orthorhombic CsK₄GaO₄ [Pbca] by HSE06 -> calculated smallest valence-to-conduction band separation at the same k-point 3.91 eV, calculated band gap with SOC 3.87 eV
K2AlCl4F [P4/mmm] by HSE06 -> calculated smallest valence-to-conduction band separation at the same k-point 6.46 eV, calculated band gap with SOC 6.28 eV
tetragonal K₂Ca₂AsP [P4mm] by HSE06 -> calculated smallest valence-to-conduction band separation at the same k-point 2.44 eV, calculated band gap with SOC 2.29 eV
monoclinic Tl₃Nd₂TbTe₆ [C2/m] by HSE06 (remark: 4f levels left out) -> calculated smallest valence-to-conduction band separation at the same k-point 1.76 eV, calculated band gap with SOC 0.82 eV, calculated lowest direct bandgap including spin-orbit interaction 1.57 eV